{"formula": "germanium (Ge)", "sg": "Fd-3m", "case": "interstitial He atom at an intrinsic stacking fault (ISF) on (111), net charge 0, measured from its minimum-energy position in the bulk", "xc": "r2SCAN (VASP)", "remark": "not checked against measurements", "E_seg (1.7 Å from the fault midplane, coordinated by 6 Ge) [eV]": -0.278, "E_seg (4.5 Å from the fault midplane, coordinated by 4 Ge) [eV]": 0.007, "E_seg (11.1 Å from the fault midplane, coordinated by 4 Ge) [eV]": 0.001}
{"formula": "silicon (Si)", "sg": "Fd-3m", "case": "Al_Si at the (111) intrinsic stacking fault, -1 charge state, referenced to the corresponding site in the bulk", "xc": "PBEsol on rescaled r2SCAN geometries (VASP)", "remark": "not checked against measurements", "site energy at 0.4 Å from the fault center (hexagonal stacking) [eV]": -0.050, "site energy at 2.8 Å from the fault center (hexagonal stacking) [eV]": -0.036}
{"formula": "gallium phosphide (GaP)", "sg": "F-43m", "case": "Si substituting for Ga at the (111) coherent twin boundary, rotation-type twin, net charge +1, vs. the equivalent bulk site on whichever side of the polar fault is lower in energy", "xc": "PBEsol on rescaled r2SCAN geometries (VASP)", "remark": "not checked against measurements; uncertain by about 0.005 eV from the potential step across the fault", "E_site (hexagonal stacking, 1.2 Å from the fault midplane toward the anion face) [eV]": 0.010, "site energy at 2.0 Å from the fault center toward the cation face (cubic stacking) [eV]": -0.015}
{"formula": "silicon carbide (SiC)", "sg": "P63mc", "case": "N_Si substitutional defect at a (0001) double Shockley SF (DSSF) with (6,2) stacking, 4H structure, Zhdanov symbol written toward the silicon face, +1 charge state, energy zero at its cubic site in the bulk on the lower-energy side of the polar stacking fault", "xc": "r2SCAN (VASP)", "remark": "not checked against measurements; uncertain by about 0.01 eV from the potential step across the fault", "segregation energy E_seg (negative if favorable) in locally cubic stacking, 0.9 Å from the fault center on the anion-face side [eV]": 0.109, "site energy at 1.6 Å from the fault center toward the cation face (cubic stacking) [eV]": 0.175, "segregation energy E_seg (negative if favorable) in locally cubic stacking, 3.5 Å from the fault center on the anion-face side [eV]": 0.051, "site energy at 4.1 Å from the fault center toward the cation face (cubic stacking) [eV]": 0.253, "E_site (hexagonal stacking, 13.5 Å from the fault midplane toward the anion face) [eV]": 0.065}
{"formula": "scandium trialuminide (Al3Sc)", "sg": "Pm-3m", "case": "Ge substituting for Sc at the (111) coherent twin boundary, mirror-type twin boundary, with respect to the same species on its bulk site", "xc": "PBEsol on rescaled r2SCAN geometries (VASP)", "remark": "not checked against measurements; the reference site may not be converged", "E_seg (0.0 Å from the fault midplane, coordinated by 12 Al) [eV]": -0.145, "E_seg (2.3 Å from the fault midplane, coordinated by 12 Al) [eV]": -0.162}
{"formula": "GaAs", "sg": "F-43m", "case": "C on As's site at the antiphase boundary on (110), after sliding sideways from the ideal structure, charge -1, relative to its site in the bulk", "xc": "HSE06 on r2SCAN geometries (VASP)", "remark": "not checked against measurements; the reference site may not be converged", "E_site at d = 1.1 Å from the fault center (neighbors: 1 As, 3 Ga) [eV]": 0.097, "E_seg (3.0 Å from the fault midplane, coordinated by 4 Ga) [eV]": -0.077}